Relaxed structures from a DFT study of interstitial O near the interface of Al2O3 on GaN(0001)

They can include metastable forms and reference structures, such as a clean host or a free molecule. Learned potentials proposed many of the starting structures, and made any amorphous part.

A periodic cell (Al52Ga75H4N75O80, charge +2), relaxed in r2SCAN:
286
Lattice="11.4785 0 0 -0.4415 11.47 0 -0.3313 -0.3754 23.6772" pbc="T T T"
N 0.79 10.073 0.017
N 2.494 4.01 0.051
N 10.908 4.797 0.099
N 6.548 0.189 0.213
N 0.351 1.674 0.157
N 4.76 6.266 0.178
N 1.682 7.064 0.232
N 6.971 8.521 0.157
N 3.914 9.369 0.169
Ga 7.315 3.559 0.348
O 7.822 5.432 0.347
N 10.019 7.797 0.298
N 9.164 10.874 0.261
Ga 5.138 1.478 0.651
Ga 2.163 2.194 0.681
Ga 10.513 3 0.727
Ga 4.258 4.489 0.737
Ga 2.542 10.623 0.72
Ga 8.324 0.729 0.807
Ga 1.203 5.253 0.777
Ga 3.472 7.59 0.811
Ga 0.337 8.354 0.821
Ga 5.671 9.839 0.812
Ga 10.977 11.329 0.778
Ga 9.606 5.997 0.876
Ga 6.498 6.78 0.856
Ga 8.686 9.082 0.888
N 7.698 3.299 2.3
N 5.178 1.487 2.644
N 8.331 0.677 2.742
N 2.15 2.215 2.652
N 10.648 2.974 2.681
N 4.148 4.578 2.689
N 1.171 5.312 2.719
N 3.426 7.604 2.745
N 5.651 9.915 2.747
N 2.542 10.634 2.686
N 10.97 11.377 2.721
N 9.587 6.02 2.802
N 6.5 6.849 2.786
N 0.348 8.345 2.753
N 8.724 9.088 2.808
N 7.01 4.094 2.988
Ga 3.43 0.928 3.337
Ga 6.524 0.247 3.361
Ga 0.437 1.675 3.357
Ga 9.013 2.345 3.397
Ga 5.298 3.251 3.387
Ga 2.442 4.014 3.362
Ga 10.939 4.762 3.419
Ga 4.716 6.314 3.389
Ga 1.667 7.071 3.394
Ga 10.079 7.832 3.418
Ga 6.943 8.652 3.434
Ga 3.873 9.39 3.37
Ga 0.808 10.118 3.397
Ga 9.216 10.861 3.4
Ga 7.862 5.747 3.578
N 6.528 0.225 5.3
N 3.431 0.959 5.29
N 0.357 1.709 5.308
N 8.762 2.505 5.291
N 5.614 3.262 5.292
N 2.525 4.008 5.314
N 4.755 6.322 5.326
N 1.665 7.066 5.336
N 3.874 9.387 5.315
N 0.793 10.127 5.334
N 9.193 10.905 5.337
N 10.941 4.775 5.356
N 10.072 7.838 5.353
N 6.966 8.632 5.361
N 7.863 5.606 5.452
Ga 7.409 3.774 5.932
Ga -0.077 -0.066 5.999
Ga 8.297 0.704 5.966
Ga 5.186 1.463 5.96
Ga 2.111 2.221 5.982
Ga 10.535 2.988 6.004
Ga 4.287 4.547 5.957
Ga 1.226 5.29 6.009
Ga 9.649 6.069 6.038
Ga 6.502 6.863 6.02
Ga 3.425 7.605 5.964
Ga 0.356 8.351 6.002
Ga 8.751 9.121 5.997
Ga 5.633 9.914 5.97
Ga 2.549 10.652 5.979
N -0.068 -0.077 7.944
N 8.301 0.694 7.903
N 5.18 1.473 7.89
N 2.102 2.219 7.93
N 10.528 2.971 7.943
N 7.418 3.756 7.876
N 4.313 4.536 7.879
N 6.532 6.849 7.935
N 3.426 7.6 7.902
N 0.353 8.335 7.944
N 8.77 9.114 7.933
N 5.636 9.911 7.906
N 2.538 10.65 7.917
N 1.224 5.282 7.965
N 9.625 6.046 7.958
Ga 8.741 2.475 8.54
Ga 5.641 3.256 8.504
Ga 4.76 6.327 8.512
Ga 6.982 8.651 8.537
Ga 3.868 9.388 8.547
Ga 6.52 0.228 8.56
Ga 3.427 0.95 8.585
Ga 0.357 1.683 8.635
Ga 2.573 3.993 8.553
Ga 10.917 4.766 8.602
Ga 7.844 5.548 8.559
Ga 1.681 7.08 8.588
Ga 10.076 7.819 8.609
Ga 0.798 10.105 8.62
Ga 9.202 10.904 8.586
N 5.638 3.269 10.421
N 4.779 6.336 10.421
N 6.499 0.266 10.498
N 3.405 0.94 10.53
N 8.747 2.472 10.467
N 2.608 3.985 10.503
N 7.818 5.548 10.512
N 10.077 7.777 10.549
N 6.996 8.685 10.457
N 3.861 9.393 10.48
N 9.222 10.908 10.526
N 0.354 1.648 10.619
N 10.887 4.757 10.561
N 1.703 7.047 10.561
N 0.808 10.037 10.575
Ga 7.399 3.736 11.044
Ga 1.237 5.231 11.002
Ga 10.483 2.939 11.135
Ga 4.383 4.569 11.068
Ga 6.515 6.882 11.067
Ga 3.493 7.607 11.093
Ga 8.778 9.132 11.099
Ga 5.641 9.94 11.061
Ga 8.287 0.693 11.175
Ga 5.154 1.532 11.156
Ga 2.13 2.223 11.201
Ga 2.544 10.629 11.203
Ga 9.541 6.036 11.264
Ga 0.348 8.256 11.256
Ga -0.504 11.287 11.3
H 8.329 0.659 12.709
O 1.135 5.031 12.827
O 6.585 7.387 12.831
O 4.796 1.923 12.928
O 7.322 3.364 12.857
O 4.788 4.783 12.906
O 3.884 7.517 12.89
O 9.077 8.978 12.923
O 5.351 10.003 12.873
O 1.826 2.448 13.04
O 10.404 2.999 13.065
O 9.037 6.14 13.112
O -0.244 10.717 13.092
O 2.564 10.845 13.083
O 0.239 7.863 13.156
Al 8.146 7.678 13.648
Al 5.606 3.299 13.716
Al 0.512 3.599 13.773
Al 5.303 8.388 13.798
Al 8.735 2.88 13.856
Al 4.04 6.07 13.906
Al 0.862 6.387 13.916
Al 4.176 10.895 13.92
Al 10.579 9.203 14.059
Al 1.142 11.143 14.295
Al 2.829 2.391 14.513
O 8.667 1.326 14.76
O -0.276 5.233 14.789
O 2.441 6.197 14.757
O 6.972 8.62 14.846
Al 9.358 5.729 14.872
O 5.534 0.464 15.003
O 4.103 3.583 14.954
O 4.251 9.42 14.959
O 8.986 4.012 15.142
O 5.088 6.856 15.062
O 9.67 7.621 15.075
O 3.035 0.744 15.22
O 0.424 0.788 15.172
O 6.651 2.957 15.193
O 0.734 9.633 15.223
O 9.456 10.234 15.223
Al 10.154 0.488 15.365
O 1.346 3.158 15.364
Al 7.025 1.166 15.577
O 7.55 5.942 15.633
Al 7.963 9.639 15.933
Al 6.514 7.313 16.107
Al 7.468 4.21 16.219
Al 4.5 0.83 16.48
Al 2.434 6.483 16.501
Al 0.622 1.961 16.627
Al -0.123 5.026 16.579
Al 4.084 9.15 16.643
O 7.249 11.086 16.552
Al 4.307 3.947 16.664
O 10.339 1.387 16.869
O 9.766 5.817 16.909
O 0.769 6.448 16.915
O 2.6 8.206 16.854
Al 1.006 9.115 16.874
Al 9.646 7.609 16.959
O 7.995 8.264 17.068
O 6.139 1.438 17.199
O 3.801 2.361 17.253
O 5.896 4.515 17.254
O 5.349 8.059 17.345
O 3.23 5.193 17.411
O 10.802 8.877 17.412
O -0.039 3.532 17.505
O 3.983 10.744 17.453
O 8.503 3.804 17.718
Al 9.551 2.443 18.005
Al 7.129 0.354 18.064
O 1.519 1.412 18.142
O 1.577 9.852 18.472
Al 9.094 5.363 18.573
O 8.47 1.184 18.758
Al 3.212 2.289 18.908
Al 5.838 4.635 19.022
O 9.701 7.207 18.974
Al 5.083 7.673 19.05
Al 10.274 9.277 19.076
Al 1.531 -0.039 19.205
O 8.687 10.096 19.342
Al 4.09 10.643 19.341
O 5.911 10.771 19.252
O -0.627 11 19.266
Al 0.282 3.46 19.376
O 2.11 3.677 19.361
Al 2.929 5.309 19.357
O 4.657 6.003 19.395
O 3.759 8.799 19.44
O 10.53 2.189 19.511
O 10.674 4.946 19.453
O 7.485 5.247 19.503
O 1.677 6.626 19.469
Al 9.858 0.463 19.623
O 3.393 0.595 19.593
O 4.798 3.301 19.633
Al 1.949 8.432 19.637
Al -0.196 6.66 19.79
O 6.516 8.052 19.945
Al 7.117 9.655 19.851
O 0.114 8.497 20.063
O 1.568 -0.294 21.127
O 6.729 2.135 21.345
O 0.506 3.624 21.31
O 3.087 5.111 21.3
Al 7.601 5.143 21.269
O 3.981 10.623 21.318
O 9.322 0.584 21.358
O 3.389 2.282 21.519
Al 5.199 2.957 21.457
O 8.904 3.915 21.534
O 10.784 6.323 21.543
O 2.038 8.636 21.463
Al 3.159 0.451 21.645
O 5.878 4.79 21.584
O 7.249 9.712 21.632
O 4.833 7.631 21.747
O 10.016 9.213 21.744
Al 0.472 9.565 21.74
Al 8.388 2.108 21.761
Al 2.218 3.637 21.83
O 7.998 6.815 21.769
Al 10.585 4.542 21.88
Al 6.625 8.034 21.886
Al 4.503 5.89 21.985
Al 3.665 9 21.984
Al 9.616 7.491 22.145
Al 8.771 10.446 22.115
H 0.012 1.266 22.812
H 6.236 -0.22 22.868
H 1.354 6.727 22.889
N 3.087 0.509 23.629
N 8.485 2.054 23.648
N 5.184 2.875 23.588

A periodic cell (Al52Ga75H4N75O80, charge +1, net moment 1 μB), relaxed in r2SCAN:
286
Lattice="11.4785 0 0 -0.4415 11.47 0 -0.3313 -0.3754 23.6772" pbc="T T T"
N 5.609 3.228 0.004
N 2.516 3.979 0.025
N 7.881 5.475 0.046
N 0.799 10.066 0.03
N 6.959 8.534 0.149
N 6.532 0.154 0.233
N 8.765 2.444 0.156
N 4.738 6.249 0.169
N 1.67 7.028 0.248
N 3.898 9.353 0.172
N 0.329 1.653 0.253
N 10.051 7.826 0.279
N 9.155 10.876 0.281
N 10.903 4.686 0.458
Ga 5.162 1.467 0.688
Ga 2.153 2.175 0.71
Ga 7.372 3.72 0.712
Ga 4.319 4.447 0.747
Ga 2.544 10.617 0.74
Ga 6.545 6.736 0.775
Ga 3.484 7.57 0.814
Ga 0.344 8.343 0.835
Ga 5.662 9.809 0.822
Ga 10.969 11.29 0.815
Ga 8.284 0.699 0.862
Ga 1.369 5.242 0.886
Ga 9.518 6.073 0.852
Ga 8.678 9.078 0.879
Ga 10.443 2.824 0.975
N 5.178 1.422 2.671
N 2.102 2.182 2.682
N 7.394 3.706 2.701
N 4.29 4.468 2.709
N 6.523 6.762 2.732
N 3.424 7.543 2.749
N 2.533 10.604 2.704
N 8.275 0.665 2.788
N 1.227 5.236 2.784
N 9.606 5.996 2.779
N 0.348 8.306 2.768
N 8.717 9.067 2.803
N 5.639 9.831 2.757
N 10.947 11.343 2.756
N 10.483 2.91 2.867
Ga 5.628 3.196 3.344
Ga 6.494 0.157 3.379
Ga 3.428 0.913 3.352
Ga 0.366 1.644 3.422
Ga 8.685 2.443 3.441
Ga 2.554 3.935 3.399
Ga 10.926 4.721 3.431
Ga 7.826 5.477 3.389
Ga 4.751 6.253 3.362
Ga 1.668 7.04 3.419
Ga 10.053 7.792 3.413
Ga 6.948 8.548 3.409
Ga 3.861 9.339 3.375
Ga 0.793 10.086 3.413
Ga 9.168 10.858 3.415
N 6.502 0.159 5.323
N 3.412 0.914 5.307
N 5.627 3.205 5.3
N 2.527 3.959 5.34
N 7.833 5.495 5.33
N 4.745 6.27 5.311
N 6.952 8.568 5.348
N 3.853 9.335 5.322
N 0.343 1.661 5.359
N 8.712 2.443 5.375
N 10.928 4.729 5.366
N 1.651 7.021 5.353
N 10.05 7.788 5.353
N 0.773 10.08 5.351
N 9.168 10.86 5.357
Ga 4.305 4.482 5.941
Ga 8.267 0.65 5.992
Ga 5.173 1.427 5.958
Ga 2.098 2.174 6.002
Ga 10.492 2.937 5.999
Ga 7.383 3.72 5.983
Ga 1.212 5.24 6.008
Ga 9.594 6.006 5.987
Ga 6.514 6.778 5.961
Ga 3.421 7.548 5.961
Ga 0.331 8.301 6.005
Ga 8.728 9.071 5.988
Ga 5.619 9.849 5.969
Ga 2.532 10.607 5.982
Ga 10.934 11.352 6.013
N 8.269 0.647 7.936
N 5.156 1.435 7.901
N 7.389 3.723 7.925
N 4.298 4.496 7.878
N 9.587 6.004 7.928
N 6.523 6.8 7.9
N 3.409 7.557 7.903
N 0.329 8.294 7.95
N 8.745 9.073 7.931
N 5.613 9.869 7.913
N 2.513 10.61 7.925
N -0.096 -0.121 7.958
N 2.08 2.181 7.951
N 10.496 2.935 7.951
N 1.198 5.244 7.968
Ga 5.609 3.215 8.523
Ga 2.555 3.965 8.546
Ga 4.751 6.287 8.496
Ga 6.958 8.603 8.524
Ga 3.845 9.348 8.544
Ga 6.485 0.191 8.576
Ga 3.408 0.908 8.587
Ga 0.323 1.648 8.627
Ga 8.715 2.433 8.556
Ga 10.884 4.731 8.588
Ga 7.822 5.515 8.57
Ga 1.661 7.04 8.583
Ga 10.046 7.772 8.594
Ga 0.772 10.065 8.623
Ga 9.173 10.861 8.593
N 4.761 6.313 10.414
N 6.448 0.254 10.526
N 3.374 0.906 10.537
N 8.714 2.439 10.491
N 5.598 3.239 10.451
N 2.58 3.967 10.499
N 7.792 5.522 10.528
N 10.046 7.742 10.542
N 6.966 8.659 10.452
N 3.832 9.368 10.48
N 9.192 10.878 10.533
N 0.31 1.62 10.608
N 10.854 4.732 10.557
N 1.679 7.019 10.562
N 0.778 10.008 10.583
Ga 7.366 3.707 11.049
Ga 1.203 5.206 10.999
Ga 10.451 2.916 11.141
Ga 4.35 4.554 11.072
Ga 6.491 6.86 11.075
Ga 3.471 7.582 11.085
Ga 8.752 9.102 11.094
Ga 5.609 9.917 11.06
Ga 8.252 0.657 11.191
Ga 5.093 1.52 11.196
Ga 2.087 2.196 11.154
Ga 0.316 8.226 11.25
Ga 2.514 10.595 11.213
Ga 9.517 6.009 11.276
Ga -0.534 11.264 11.301
H 8.283 0.585 12.722
O 1.089 5.018 12.83
O 6.58 7.377 12.836
O 7.28 3.346 12.869
O 4.765 4.803 12.91
O 3.881 7.526 12.881
O 9.064 8.973 12.92
O 5.325 10 12.874
O 4.637 2.014 12.978
O 1.798 2.406 12.978
O 10.383 3 13.081
O 9.03 6.132 13.136
O 0.204 7.853 13.148
O -0.26 10.728 13.1
O 2.547 10.828 13.095
Al 5.582 3.343 13.748
Al 8.139 7.676 13.658
Al 0.528 3.558 13.754
Al 5.299 8.387 13.796
Al 8.711 2.913 13.877
Al 4.021 6.087 13.906
Al 0.82 6.38 13.918
Al 4.15 10.873 13.944
Al 10.561 9.217 14.064
Al 1.121 11.13 14.316
Al 2.938 2.355 14.359
O 8.629 1.337 14.729
O 2.416 6.222 14.727
O -0.286 5.258 14.847
O 6.954 8.632 14.838
Al 9.345 5.744 14.912
O 5.523 0.488 14.977
O 4.105 3.605 14.985
O 4.263 9.419 14.974
O 5.069 6.867 15.064
O 9.629 7.646 15.09
O 3.045 0.742 15.207
O 0.41 0.752 15.228
O 6.629 2.984 15.211
O 8.942 4.039 15.166
O 0.702 9.598 15.209
O 9.429 10.278 15.211
O 1.415 3.111 15.265
Al 10.122 0.539 15.377
Al 7.009 1.186 15.568
O 7.523 5.966 15.668
Al 7.946 9.66 15.913
Al 6.49 7.34 16.118
Al 7.418 4.241 16.251
Al 4.489 0.86 16.479
Al 0.621 2.053 16.538
Al 2.433 6.57 16.453
O 7.241 11.107 16.539
Al -0.116 5.189 16.643
Al 4.259 3.974 16.703
Al 4.096 9.184 16.662
O 10.287 1.647 16.759
O 0.726 6.702 16.812
O 2.622 8.262 16.847
Al 0.952 9.033 16.86
O 9.742 5.87 16.961
Al 9.605 7.668 16.991
O 7.951 8.306 17.069
O 6.141 1.45 17.189
O 3.82 2.36 17.327
O 5.861 4.531 17.323
O 3.182 5.276 17.365
O 5.335 8.066 17.356
O 10.731 8.976 17.409
O 0.207 3.694 17.471
O 3.994 10.773 17.451
O 8.44 3.874 17.755
Al 9.446 2.488 18.034
Al 7.116 0.355 18.057
O 1.293 1.496 18.207
O 1.549 9.88 18.444
Al 8.997 5.433 18.64
O 8.456 1.185 18.75
O 9.673 7.315 18.969
Al 3.652 2.352 19.095
Al 0.66 3.032 19.117
Al 5.932 4.656 19.126
Al 5.073 7.67 19.062
Al 10.241 9.331 19.096
Al 1.52 -0.01 19.197
O 2.423 3.636 19.264
Al 2.912 5.361 19.319
Al 4.078 10.642 19.341
O 5.889 10.798 19.252
O -0.646 11.044 19.32
O 10.514 2.256 19.443
O 10.566 5.008 19.441
O 4.652 5.986 19.397
O 1.634 6.654 19.403
O 3.739 8.803 19.421
O 8.661 10.158 19.369
O 3.392 0.613 19.547
Al 1.93 8.465 19.622
Al 9.846 0.528 19.673
O 5.099 3.196 19.72
O 7.505 5.293 19.677
Al -0.231 6.728 19.765
O 6.491 8.104 19.945
Al 7.098 9.701 19.875
O 0.109 8.542 20.048
O 0.682 3.52 20.946
O 1.593 -0.272 21.126
Al 10.603 4.437 21.159
O 3.035 5.162 21.278
O 3.964 10.618 21.308
O 9.367 0.637 21.426
O 6.754 1.953 21.48
O 3.485 2.287 21.5
O 8.891 3.829 21.456
O 10.797 6.306 21.49
O 2.028 8.64 21.452
Al 5.337 2.923 21.625
O 5.822 4.766 21.597
Al 7.601 5.144 21.638
O 7.24 9.761 21.645
Al 3.175 0.455 21.68
O 8.026 6.918 21.732
O 4.827 7.63 21.739
O 10.032 9.244 21.744
Al 0.471 9.59 21.746
Al 2.259 3.632 21.775
Al 8.383 2.114 21.939
Al 6.632 8.066 21.884
Al 4.475 5.885 21.98
Al 3.655 8.991 21.988
Al 9.652 7.492 22.122
Al 8.776 10.469 22.133
H 6.246 -0.229 22.888
H -0.095 1.32 22.914
O 10.876 3.929 22.888
H 1.327 6.643 22.904
N 3.092 0.511 23.646

A periodic cell (Al52Ga75H4N75O80), relaxed in r2SCAN:
286
Lattice="11.4785 0 0 -0.4415 11.47 0 -0.3313 -0.3754 23.6772" pbc="T T T"
N 0.801 10.078 0.024
N 2.513 4.011 0.068
N 10.916 4.791 0.118
O 7.835 5.55 0.097
N 6.974 8.563 0.135
N 6.55 0.198 0.216
N 0.357 1.681 0.178
N 4.76 6.272 0.166
N 1.683 7.058 0.242
N 3.915 9.369 0.18
N 10.03 7.804 0.291
N 9.174 10.878 0.264
Ga 7.382 3.612 0.459
Ga 5.174 1.514 0.674
Ga 2.167 2.194 0.703
Ga 2.553 10.635 0.738
Ga 8.323 0.747 0.83
Ga 10.47 2.992 0.76
Ga 4.301 4.478 0.75
Ga 1.207 5.242 0.803
Ga 6.504 6.818 0.819
Ga 3.474 7.584 0.824
Ga 0.34 8.353 0.831
Ga 5.674 9.859 0.823
Ga 10.979 11.336 0.793
Ga 9.585 5.989 0.869
Ga 8.695 9.09 0.89
N 7.871 3.421 2.192
N 5.198 1.492 2.659
N 2.158 2.203 2.668
N 10.641 2.938 2.704
N 4.21 4.54 2.697
N 1.179 5.287 2.737
N 6.49 6.903 2.738
N 2.551 10.633 2.698
N 10.981 11.361 2.733
N 8.338 0.597 2.755
N 9.579 6.027 2.787
N 3.426 7.585 2.755
N 0.354 8.335 2.761
N 8.735 9.071 2.807
N 5.64 9.916 2.753
Ga 3.458 0.939 3.346
Ga 8.886 2.365 3.323
N 7.126 4.009 3.292
Ga 6.533 0.243 3.362
Ga 0.426 1.67 3.366
Ga 5.459 3.255 3.447
Ga 2.488 3.999 3.362
Ga 10.908 4.732 3.397
Ga 4.748 6.289 3.37
Ga 1.667 7.051 3.397
Ga 10.072 7.808 3.413
Ga 6.945 8.654 3.421
Ga 3.876 9.376 3.372
Ga 0.815 10.109 3.401
Ga 9.218 10.845 3.406
Ga 7.806 5.701 3.505
N 6.517 0.217 5.314
N 3.421 0.937 5.304
N 0.364 1.692 5.322
N 8.775 2.455 5.281
N 2.508 4.002 5.322
N 10.923 4.762 5.348
N 4.752 6.309 5.322
N 1.659 7.053 5.343
N 3.869 9.374 5.323
N 0.791 10.112 5.343
N 5.531 3.228 5.397
N 7.855 5.642 5.435
N 10.074 7.83 5.355
N 6.959 8.635 5.359
N 9.197 10.882 5.351
Ga 7.39 3.763 5.765
Ga -0.08 -0.078 5.996
Ga 8.297 0.695 5.954
Ga 5.169 1.449 5.988
Ga 2.11 2.211 5.98
Ga 10.513 2.965 5.974
Ga 4.267 4.535 5.974
Ga 1.204 5.274 5.994
Ga 9.624 6.056 6.014
Ga 6.502 6.857 6.005
Ga 3.425 7.587 5.955
Ga 0.35 8.337 5.997
Ga 8.747 9.105 5.989
Ga 5.631 9.91 5.966
Ga 2.543 10.639 5.979
N 7.413 3.751 7.823
N 8.294 0.68 7.907
N 5.169 1.452 7.924
N 2.098 2.211 7.939
N 10.522 2.962 7.935
N 4.294 4.541 7.905
N 6.52 6.846 7.935
N 3.417 7.594 7.904
N 0.346 8.327 7.948
N 8.764 9.103 7.936
N 5.629 9.902 7.913
N 2.53 10.641 7.927
N -0.072 -0.087 7.95
N 1.212 5.273 7.965
N 9.618 6.039 7.951
Ga 8.721 2.481 8.503
Ga 5.649 3.256 8.468
Ga 7.832 5.524 8.519
Ga 4.753 6.324 8.51
Ga 6.976 8.64 8.53
Ga 3.862 9.38 8.543
Ga 6.517 0.219 8.562
Ga 3.419 0.942 8.592
Ga 0.347 1.679 8.623
Ga 2.562 3.988 8.554
Ga 10.904 4.755 8.584
Ga 1.673 7.068 8.578
Ga 10.066 7.805 8.599
Ga 0.791 10.095 8.616
Ga 9.193 10.897 8.576
N 5.633 3.266 10.41
N 4.773 6.336 10.426
N 6.494 0.261 10.511
N 3.396 0.934 10.543
N 8.739 2.47 10.451
N 2.597 3.98 10.511
N 7.811 5.542 10.498
N 10.07 7.769 10.548
N 6.991 8.681 10.458
N 3.855 9.388 10.485
N 9.218 10.901 10.525
N 0.345 1.644 10.621
N 10.879 4.751 10.557
N 1.697 7.04 10.563
N 0.803 10.03 10.58
Ga 7.392 3.731 11.028
Ga 1.225 5.225 10.998
Ga 10.471 2.935 11.122
Ga 4.379 4.564 11.056
Ga 6.513 6.875 11.056
Ga 3.486 7.601 11.092
Ga 8.774 9.126 11.09
Ga 5.636 9.935 11.059
Ga 8.286 0.694 11.163
Ga 5.149 1.536 11.151
Ga 2.12 2.22 11.201
Ga 2.539 10.623 11.204
Ga 9.53 6.026 11.25
Ga 0.34 8.249 11.25
Ga -0.511 11.283 11.292
H 8.346 0.673 12.699
O 1.119 5.029 12.829
O 6.581 7.38 12.827
O 4.792 1.937 12.93
O 7.318 3.371 12.855
O 4.775 4.782 12.905
O 3.875 7.516 12.894
O 9.072 8.975 12.921
O 5.349 9.995 12.876
O 1.826 2.449 13.044
O 10.397 2.999 13.065
O 9.033 6.138 13.114
O -0.249 10.714 13.09
O 2.563 10.842 13.091
O 0.233 7.863 13.161
Al 8.141 7.674 13.642
Al 5.605 3.31 13.716
Al 0.507 3.592 13.774
Al 5.299 8.379 13.796
Al 8.73 2.888 13.854
Al 4.029 6.066 13.907
Al 0.848 6.382 13.92
Al 4.176 10.886 13.922
Al 10.573 9.203 14.056
Al 1.137 11.149 14.291
Al 2.834 2.403 14.517
O 8.657 1.331 14.757
O -0.287 5.234 14.8
O 2.429 6.197 14.757
O 6.968 8.617 14.843
Al 9.347 5.732 14.88
O 5.524 0.469 15.001
O 4.108 3.597 14.971
O 4.253 9.416 14.964
O 5.084 6.851 15.058
O 9.663 7.622 15.08
O 0.415 0.795 15.155
O 3.027 0.757 15.227
O 6.644 2.968 15.201
O 8.979 4.011 15.15
O 0.729 9.643 15.225
O 9.447 10.238 15.218
Al 10.147 0.493 15.357
O 1.347 3.16 15.362
Al 7.016 1.171 15.575
O 7.538 5.938 15.632
Al 7.958 9.637 15.932
Al 6.508 7.312 16.108
Al 7.465 4.213 16.243
Al 4.491 0.838 16.486
Al 2.424 6.482 16.503
O 7.239 11.085 16.543
Al 0.625 1.959 16.623
Al -0.146 5.032 16.594
Al 4.076 9.152 16.65
Al 4.328 3.955 16.69
O 2.589 8.209 16.842
O 10.338 1.388 16.857
O 9.745 5.821 16.919
O 0.76 6.446 16.918
Al 1 9.125 16.877
Al 9.64 7.61 16.976
O 7.984 8.261 17.063
O 6.139 1.442 17.195
O 3.806 2.368 17.266
O 5.912 4.519 17.304
O 5.341 8.057 17.338
O 3.238 5.205 17.406
O 10.797 8.885 17.41
O 3.981 10.749 17.448
O -0.055 3.525 17.494
O 8.505 3.812 17.733
Al 9.573 2.459 17.998
Al 7.138 0.365 18.061
O 1.515 1.401 18.122
O 1.575 9.858 18.467
Al 9.083 5.368 18.612
O 8.487 1.192 18.732
Al 3.253 2.312 18.941
O 9.705 7.221 18.972
Al 5.862 4.645 19.098
Al 5.079 7.682 19.05
Al 10.277 9.281 19.085
Al 1.539 -0.029 19.204
O 5.912 10.788 19.243
O 2.108 3.685 19.331
O 8.685 10.103 19.291
Al 4.093 10.652 19.348
O -0.619 11.001 19.273
Al 0.29 3.471 19.381
O 10.697 4.962 19.419
Al 2.934 5.311 19.363
O 4.654 6.016 19.395
O 3.755 8.811 19.416
O 10.547 2.193 19.501
O 1.686 6.635 19.462
Al 9.865 0.469 19.611
O 3.398 0.6 19.582
O 4.783 3.308 19.641
O 7.511 5.244 19.576
Al 1.951 8.44 19.64
Al -0.189 6.662 19.792
Al 7.126 9.677 19.842
O 6.51 8.082 19.929
O 0.122 8.495 20.057
O 1.58 -0.287 21.127
O 9.326 0.582 21.327
O 6.74 2.135 21.261
O 0.519 3.642 21.306
O 3.074 5.119 21.294
O 3.979 10.624 21.314
Al 7.609 5.16 21.399
O 3.379 2.285 21.509
Al 5.224 2.957 21.497
O 8.929 3.915 21.536
O 5.853 4.803 21.533
O 10.782 6.319 21.537
O 2.045 8.646 21.46
O 7.262 9.742 21.613
Al 3.163 0.459 21.672
O 8.015 6.884 21.723
O 4.834 7.644 21.733
O 10.028 9.237 21.724
Al 8.379 2.106 21.762
Al 0.479 9.581 21.756
Al 2.224 3.643 21.861
Al 10.593 4.536 21.919
Al 6.632 8.068 21.879
Al 4.494 5.899 21.982
Al 3.667 9.007 22.005
Al 9.629 7.511 22.144
Al 8.78 10.469 22.127
H 0.01 1.275 22.834
H 6.243 -0.206 22.872
H 1.354 6.713 22.899
N 3.108 0.52 23.642
N 8.496 2.018 23.604
N 5.234 2.894 23.557
